Computed values

HSE06 run on KNaLaCl5 in C2/c, no. 15 finished: calculated band gap = 6.13 eV
r2SCAN run on SrPtSnGe2 in I4mm, no. 107 finished: formation energy = -0.62 eV per atom
HSE06 run on HfCu2P2 in P-3m1 finished: calculated band gap = 0.00 eV
r2SCAN run on TiNi2ZnAl4 in I4/mmm, no. 139 finished: resistivity times mean free path along worst axis = 21.1 ×10⁻¹⁶ Ω m²
r2SCAN run on Pd8InGa2 in Immm, no. 71 finished: reflectance (450 nm) = 60 %, reflectance (550 nm) = 63 %, reflectance (633 nm) = 62 %, reflectance (650 nm) = 61 %
r2SCAN run on Pd3PtIn2 in Cmmm finished: mean interband ε2 from 800 to 2500 nm = 37
r²SCAN+rVV10 run on LiYCdBr6 in P-31c, no. 163 finished: hole mass (in the ab plane) = 7.7 m_e, hole mass (along c) = 1.0 m_e
r2SCAN run on K2W(O2)4 in R-3c finished: electron mass (in the ab plane) = 24 m_e, electron mass (along c) = 43 m_e